Ca4(CN2)N2 in Pnma, #62, Li at the Ca position (Li_{Ca}), multiplicity 4, Wyckoff letter c, fractional position 0.11, 0.25, 0.17 by r2SCAN with HSE06 band edges → number of unpaired electrons (q = +3) 2, number of unpaired electrons (q = 0) 1, number of unpaired electrons (q = -1) 0.00
wurtzite aluminum nitride in P63mc, #186, Cr at the Al position (Cr_{Al}) by r2SCAN with HSE06 band edges → number of unpaired electrons (q = +3) 0.00, number of unpaired electrons (q = +2) 1, number of unpaired electrons (q = +1) 2, number of unpaired electrons (q = 0) 3, number of unpaired electrons (q = -1) 4, number of unpaired electrons (q = -2) 5
Cu2InAlTe4 in I-42m, #121, Al vacancy defect (Vac_{Al}) by r2SCAN+rVV10 with HSE06 band edges → number of unpaired electrons (q = 0) 1, number of unpaired electrons (q = -2) 1, number of unpaired electrons (q = -3) 0.00
BaLa2O4 in Fd-3m, Ba vacancy by r2SCAN with HSE06 band edges → number of unpaired electrons (q = +2) 2, number of unpaired electrons (q = +1) 1, number of unpaired electrons (q = 0) 0.00, number of unpaired electrons (q = -1) 1, number of unpaired electrons (q = -2) 0.00
bismuthyl nitrate in Pcca, #54, interstitial Li (Li_{i}) by r2SCAN+rVV10 with HSE06 band edges (remark: further charges may be stable) → number of unpaired electrons (q = +1) 0.00, number of unpaired electrons (q = 0) 1
Ba2SiSe4 in P21/m, Se on Si's site by r2SCAN+rVV10 with HSE06 band edges (remark: further charges may be stable) → number of unpaired electrons (q = +2) 0.00, number of unpaired electrons (q = +1) 1, number of unpaired electrons (q = 0) 0.00, number of unpaired electrons (q = -2) 0.00, number of unpaired electrons (q = -4) 0.00
MgBe2Te3 in Cc, #9, Mg vacancy defect (Vac_{Mg}) by r2SCAN+rVV10 with HSE06 band edges (remark: further charges may be stable) → number of unpaired electrons (q = -1) 1, number of unpaired electrons (q = -2) 0.00
AgIr(SO4)2 in C2/m, #12, Ag vacancy defect (Vac_{Ag}) by r2SCAN with HSE06 band edges (remark: further charges may be stable) → number of unpaired electrons (q = 0) 1, number of unpaired electrons (q = -1) 0.00
stibioclaudetite (SbAsO3), N at the O position (N_{O}), site multiplicity 4, Wyckoff letter e, coordinates 0.35 0.64 0.45 by r2SCAN+rVV10 with HSE06 band edges (remark: further charges may be stable) → number of unpaired electrons (q = +3) 0.00, number of unpaired electrons (q = +1) 0.00, number of unpaired electrons (q = 0) 1, number of unpaired electrons (q = -1) 0.00
Li8TaNb7O24 in R3, Ti on Nb's site, site 9b at 0.17 0.83 0.11 by r2SCAN with HSE06 band edges (remark: further charges may be stable) → number of unpaired electrons (q = +3) 0.00, number of unpaired electrons (q = +2) 1, number of unpaired electrons (q = -1) 0.00
calcium azide in Fddd, #70, interstitial H (H_{i}) by r2SCAN with HSE06 band edges → number of unpaired electrons (q = +1) 0.00, number of unpaired electrons (q = 0) 1, number of unpaired electrons (q = -1) 0.00
pyrite-type RuS2 in Pa-3, Cl on S's site by r2SCAN with HSE06 band edges → number of unpaired electrons (q = +1) 0.00, number of unpaired electrons (q = 0) 1